| Compound | Symmetry | System | Theory | Remark | Result |
|---|---|---|---|---|---|
| free-standing (001) slab of polar orthorhombic (Pca21) HfO2 with 6 cation layers | - | polar axis along c, uptake of 1 HF per face per 26 Å² cell, face polarity as cut | one-shot HSE06 on r2SCAN+rVV10 orbitals and geometries | not checked against measurements; the film left that phase as it relaxed, and what it became depends on the search | surface excess energy per unit area relative to the parent crystal and gaseous HF at 0 K, averaged over both sides 0.010 J/m²; formation energy relative to monoclinic P21/c bulk and gas-phase HF at 0 K 74.6 meV per cation |
| interstitial hydrogen in amorphous indium zinc oxide (In:Zn = 2:1) | - | structure 7, 168 atoms per cell | r2SCAN + transition-state theory | a learned potential made the glass; the activation energy is too high, to judge by measurements | log10 D0 (cm²/s), q = +1, 100–400 °C -1.8 |
| InGaZnO4 | P2/m | V(Ga)–W(In) pair, Ga and Zn ordered in rows, charge -1, spin 1/2, on the In site with 6 O at a mean 2.19 Å, about C1 symmetry, nucleus: Ga with 5 O at 1.79 to 2.14 Å, 3.62 Å from the atom with the most spin | r2SCAN on HSE06 geometries | sensitive to the k-mesh; the isotropic part lacks core polarization; in a test radical the isotropic part was over 25% off the all-electron value | Fermi contact term for ⁶⁹Ga 29.9 MHz; axial hyperfine coupling constant b of ⁶⁹Ga (with A∥ = a + 2b) 1.70 MHz |
| Ti5Si3 | P63/mcm | gallium impurity atoms dissolved, Δμi ≤ 0 and vacancy E_f ≥ 0 as the only bounds on the rich limits, no limits from other compounds | r2SCAN | not checked against measurements | activation energy for interstitial diffusion at equilibrium under Ti-rich conditions, referenced to the most stable site 3.86 eV; activation energy for interstitial diffusion at equilibrium under Si-rich conditions, referenced to the most stable site 1.99 eV |
| (101) surface of α-cristobalite SiO2 with 4.9 Q³ silanols per nm² | - | reaction Mg-O-H* + ZnEt2 → Mg-O-ZnEt* + C2H6 (next cycle's ligand exchange; following O-H* + MgCp2 → O-Mg(C5H5)* + CpH and then O-Mg(C5H5)* + H2O → O-Mg(OH)* + CpH; the grafted Mg is bonded to two O and one OH of the surface), simulation box cross-sectional area: 1.63 nm2 | rev-vdW-DF2//r2SCAN+rVV10 | not checked against measurements; other bonds change too; the starting surface has a lower form | reaction energy from separated reactants to separated products -2.07 eV; reaction energy from isolated reactants to adsorbed products (before desorption) -2.17 eV; desorption energy of the gaseous byproduct 0.10 eV |
| half a monolayer of O in threefold-hollow sites on Mo(110), 2×1 | - | band of the rock of NH2 bonded to Mo and N (mixed with the twist of NH2 bonded to Mo and N; bend of NH bonded to two Mo and N; one mode per cell) at the reacting site after the step N2H4 → NHNH2* + H* (N2H4 dissociates at a bond to H), computational cell 1.1 nm² in area | rev-vdW-DF2 | not checked against measurements; the product may have lower forms | surface-normal component of the infrared intensity per cell 0.0 km/mol |
| single interstitial Li atom in a-Ni60Nb40 | - | seeded in the largest open-volume sites and relaxed, site-averaged | PBEsol on r2SCAN geometries | not checked against measurements; a learned potential made the glass | heat of solution relative to bulk Li 0.97 eV |
| amorphous In-Ga-Zn oxide (In:Ga:Zn = 2:3:1) | - | Ga atom (bonded to 4 O at 1.81 to 1.91 Å), defect-free, quenched sample 4 | r2SCAN | such values missed their lab check; a learned potential made the glass; the sign means little, as η is near 1 | C_Q(⁷¹Ga) 15.4 MHz; electric field gradient asymmetry parameter 0.93 |
| elementary step CH2CH* + O* → C2H2* + OH* on Ir(100) | - | - | harmonic transition-state theory on optB88-vdW//rev-vdW-DF2 | the same calculation in rev-vdW-DF2 missed its lab check on barriers | log10(kf/s⁻¹) at 200 °C, per site at unit coverages 3.9; log10(kf/s⁻¹) at 300 °C, per site at unit coverages 5.5; log10(kf/s⁻¹) at 400 °C, per site at unit coverages 6.7; base-10 logarithm of the per-site reverse rate constant in s⁻¹ at 300 °C and unit coverages -0.7 |
| N replacing O, plus added H, near the interface of an amorphous SiO2 layer on amorphous InGaZnO4 | - | 1.1 Å into the a-InGaZnO4 from interface 2 | HISS | one site in one model; the defect moves or rebonds away from this site; an unsure charge correction; the passivant doesn't stay bonded at the defect; includes a wider rearrangement of the stack; not checked against measurements | E_reaction (passivation, H2 reservoir) at EF = E_midgap of amorphous InGaZnO4, negative for exothermic -0.97 eV |
| the gas-phase oxygen transfer Rh(Me-amd)(CO)2 + N2O → RhO(Me-amd)(CO)2 + N2 | - | Me-amd: N,N'-dimethylacetamidinate | transition-state theory with Eckart tunneling on ωB97M-V//ωB97X-D3(BJ) | this method missed its lab check on rates; part of the path wasn't followed, so the barrier may be higher; a far lower saddle may exist | high-pressure-limit log₁₀(reaction efficiency per collision) at 100 °C -28.3; high-pressure-limit log₁₀(reaction efficiency per collision) at 200 °C -23.1; high-pressure-limit log₁₀(reaction efficiency per collision) at 300 °C -19.7; high-pressure-limit log₁₀(reaction efficiency per collision) at 400 °C -17.2 |
| amorphous In-Ga-O with In:Ga = 1:5 | - | O atom (neighbours Ga at 1.81 Å (which has 4 O), Ga at 1.91 Å (4 O), Ga at 2.01 Å (6 O); 3.63 Å from the defect) at an O vacancy (charge 0; the missing O was bonded to 3 Ga; nearest metals Ga at 1.4 Å, Ga at 1.8 Å, Ga at 2.2 Å, Ga at 3.4 Å and Ga at 3.4 Å), spectral broadening 1 eV, measured ZnO peak used as the energy calibration standard | r2SCAN with half a core hole | such values missed their lab check; a learned potential made the glass | photon energy at which the O K-edge absorption cross section first reaches 0.25 Mb 532.74 eV; E_centroid (O K-edge XAS, 528–548 eV) 539.63 eV; energy of the 1st of 3 peaks in the oxygen K-edge X-ray absorption spectrum 534.4 eV; absorption peak position E_peak at the O K edge (peak 2 of 3) 540.2 eV; oxygen K-edge NEXAFS peak position (3rd peak out of 3) 543.1 eV |